Formula & Symmetry & System & Theory & Remark & Result \\
\hline
RhTl3 & Pnma & - & r²SCAN & - & density ρ 12.41 g cm⁻³; signed distance to the hull of all other phases (positive above) 49 meV/atom; cohesion energy 2.89 eV atom⁻¹; electronic DOS g(E$_F$) 0.444 per eV per atom \\
actinium phosphide (AcP) & Fm-3m & - & HSE06 & - & enthalpy of formation -1.70 eV atom⁻¹ \\
Sr5AuBi3 & P63/mcm & - & r2SCAN+rVV10 & - & average volume per atom 34.5 Å³/atom \\
HfN$_5$Sc$_4$ & I4/m & - & r²SCAN & - & elastic shear modulus 179 GPa; elastic modulus (E) 425 GPa \\
tungsten(VI) oxide (WO$_3$) & P2$_1$/c & temperature: 300 & derived from AMSET without the carriers' screening of phonons (r2SCAN's bands fitted to HSE06's, with spin-orbit coupling), and from the phonons' Boltzmann equation (r2SCAN+U) & - & peak n-type ZT at 900 K with the lattice thermal conductivity scaled from 300 K 0.19 \\
Bi2AlCs3 & Pbca & - & r2SCAN+rVV10 & - & enthalpy of formation -0.48 eV atom⁻¹ \\
Ag2CdGeS4 & I-42m & temperature: 300 & Boltzmann equation in PET-MAD, on a structure that the potential relaxed and DFT didn't & - & proportion of lattice thermal conductivity due to interband phonon tunnelling at 300 K (Boltzmann transport, machine-learned interatomic potential) 24.65 %; relative contribution of four-phonon processes to the scattering of heat-carrying modes at 300 K, from the Boltzmann transport equation with a machine-learned potential 35.3 %; cutoff MFP giving half of the total lattice thermal conductivity at 300 K by the BTE with a machine-learned force field 5.2 nm; MLIP lattice thermal conductivity in the a direction at 300 K from the phonon BTE 0.64 W m⁻¹ K⁻¹; κ$_{lat}$ along the b axis at 300 K from the phonon Boltzmann equation with a machine-learned potential 0.64 W m⁻¹ K⁻¹; c-axis κ$_{lat}$ at 300 K from Boltzmann transport with a machine-learned force field 0.47 W m⁻¹ K⁻¹ \\
O$_2$S$_2$SnY$_2$ & R-3m & - & r²SCAN & - & density ρ 4.98 g cm⁻³; signed distance to the hull of all other phases (positive above) 75 meV/atom; cohesion energy 5.87 eV atom⁻¹ \\
CrVO4-type ferric vanadate & - & - & r2SCAN+U & without LO-TO splitting & highest Γ-point phonon frequency 927 cm⁻¹ \\
Cu$_2$O$_5$Sr$_2$ & Pnma & - & r2SCAN+U & - & magnetic moment 0.00 μ_B/atom \\
B2 IrAl & Pm-3m & (221) surface & r²SCAN & - & surface energy γ 2.42 J/m² \\
Fe$_{14}$MnSi$_8$Ti$_4$V$_5$ & F-43m & - & r²SCAN & the magnetic order is undecided & magnetic moment 0.07 μ_B/atom \\
CuHfNb & P4/nmm & spin-orbit: if heavy & Eliashberg theory (on r2SCAN's linear response, with PBEsol's spin-orbit correction) & - & intrinsic coherence length ξ$_0$ (r²SCAN, SOC-corrected where applicable) 97 nm; r2SCAN pairing gap variation over the Fermi surface, with spin-orbit correction if any 62 %; λ⟨ω²⟩ (r2SCAN, with any SOC correction) 206 meV² \\
Cu7Al & Fm-3m & - & r²SCAN & - & ρ(300 K) for 8 nm × 8 nm wire (r2SCAN, SOC-corrected where applicable) 13.3 μΩ-cm; Drude relaxation time at 300 K (r2SCAN, with any spin-orbit correction) 22.3 fs; ρ$_{ph}$(77 K) from Ziman's formula (r2SCAN, with any SOC correction) 0.52 μΩ-cm; unscreened free-carrier plasma energy (r2SCAN meta-GGA, any SOC correction included) 7.89 eV; phonon-limited TCR at 300 K (r2SCAN, including any SOC correction) 0.367 % per K; ratio of worst-direction to best-direction resistivity in r2SCAN, after any SOC correction 1.00 \\
Nb2MoSe & P4/nmm & (001) surface & r²SCAN & - & WF 3.96 eV \\
barium cuprate (BaCuO$_2$) & P3$_1$21 & - & r2SCAN+U with independent particles and r2SCAN+U's gap & - & variation of the optical absorption onset with polarisation 0.41 eV; independent-particle electronic dielectric constant 6.18; linear absorption coefficient at a wavelength of 589 nm 11.88 per μm; maximum theoretical power conversion efficiency (PCE) of a solar absorber layer 50 nm thick 11.0 % \\
cubic Dy$_{2}$IrAg & Fm$\bar{3}$m, cubic & (331) slab & r²SCAN & - & WF 3.34 eV \\
As$_5$CdCuGe$_3$ & Cc & temperature: 300 & Boltzmann equation in PET-MAD, on a structure that the potential relaxed and DFT didn't & without scattering by electrons & direction-averaged lattice thermal conductivity at 300 K from the phonon BTE with a machine-learning interatomic potential 5.47 W m⁻¹ K⁻¹; direction-averaged LTC in the isotopically pure limit at 300 K (MLP-based phonon BTE) 5.54 W m⁻¹ K⁻¹ \\
O$_{12}$PbSnTi$_2$W$_2$ & P1 & - & r²SCAN & - & average volume per atom 12.4 Å³/atom \\
gamma-Bi$_2$MoO$_6$ & - & temperature: 900, bands: hse06, carriers: electrons, doping: 19 & strained cells' stresses (r2SCAN) & - & longitudinal modulus used as AMSET input 107 GPa \\
BHf$_2$PtRh$_5$ & Cm & - & r2SCAN, Reuss's bound at 300 K & - & bulk modulus in the Reuss approximation at T = 300 K from the r2SCAN meta-GGA 224.4 GPa \\
Ba$_2$P$_8$Y$_9$ & P-3m1 & - & r2SCAN+rVV10 & the magnetic order is undecided & maximum atomic magnetic moment μ$_{max}$ 0.18 μB; saturation magnetisation μ_0M_s 0.01 T; absolute DOS spin polarization at E$_F$ 29 %; min(E$_{non}$-FM) − E$_{FM}$ 0.0 meV per magnetic atom \\
Ga$_4$N$_6$SrTh(010) surface & Cm & - & PBEsol & - & surface energy γ 1.20 J/m² \\
Nb$_7$Zr & R-3m & - & r²SCAN & - & elastic shear modulus 12 GPa; elastic modulus (E) 34 GPa \\